Calculated properties

| Crystal | Case | Theory | Remark | E_seg at the most favorable segregation site, relative to a substitutional site in bulk Cu (negative if bound) [eV] |
|---|---|---|---|---|
| Cu (fcc) sigma-9 (114)[1-10] symmetric tilt boundary containing Al | 1 solute atom per 1.08 nm² | RPBE | the same calculation in r2SCAN missed its lab check | -0.03 |